Ni(EtCp)2 adsorbed on Ni(111) by rev-vdW-DF2 → shortest bond from adsorbate C to surface Ni 2.07 Å, longest C-C bond length within the adsorbate 1.53 Å, longest Ni-C bond length within the adsorbate 2.32 Å
W(CO)6 adsorbed on the clean NiAl(110) surface, coverage 1.08 × 10¹⁴ cm⁻², molecular state by rev-vdW-DF2 (remark: at best metastable, as a reacted form is lower in r2SCAN+rVV10) → shortest bond from adsorbate C to surface Ni 1.84 Å
EtCpH adsorbed on Ni-terminated δ-Ni2Si(100) (axes b < a < c), EtCpH: 1-ethylcyclopentadiene by rev-vdW-DF2 → shortest bond from adsorbate C to surface Ni 2.08 Å, longest C-C bond length within the adsorbate 1.53 Å
Ni/Si-terminated NiSi(111) with adsorbed CH3C(CH3)NCCH2 by rev-vdW-DF2 → shortest bond from adsorbate C to surface Ni 2.03 Å, shortest bond from adsorbate C to surface Si 1.94 Å, shortest bond from adsorbate N to surface Si 1.79 Å, longest C-C bond length within the adsorbate 1.53 Å, longest C-N bond length within the adsorbate 1.48 Å